DFT (LDA) run on B2 TiRu, -1.6% biaxial strain in the (110) plane finished: computed bandgap energy = 0.0 eV; vs experimental value: unstrained TiRu (B2, Pm-3m): band gap = 0 eV (a metal, no gap)
DFT-PBEsol run on SrCaTi2O6 (R3m) finished: volume per atom = 12 Å³ per atom
DFT-PBE run on Ag2CuIn (Pmm2) finished: E_form = 0.0 eV/atom
PET-OMat-S (machine-learned potential) run on GePbCSn (P3m1) finished: lowest optical phonon frequency at Γ (imaginary shown as negative) = 12.97 cm^-1